First-principles data

When Ca10 Cr9 Ni1 O40 (space group #22) is calculated with r²SCAN+U, the volume per atom is 13.5 Å^3/atom.

We ran r²SCAN+U on TiVO3 (space group R3c) and found that its computed band gap is 0.78 eV.

We ran r2SCAN on the (100) surface of Ba1 Bi2 Pd1 Rh1 (space group #11) and found that its ΔE_H* (r2SCAN) is -0.33 eV, its E_ads of CO (r2SCAN) is -1.72 eV and its atomic hydrogen adsorption energy minus CO adsorption energy from the r²SCAN meta-GGA is 1.39 eV.

When In1 P2 W17 (space group #123) is calculated with r2SCAN, the mass density is 16.47 g cm⁻³, the energy relative to competing phases is 76 meV per atom, the E_coh is 7.24 eV atom⁻¹ and the DOS at the Fermi level is 0.47 per eV per atom.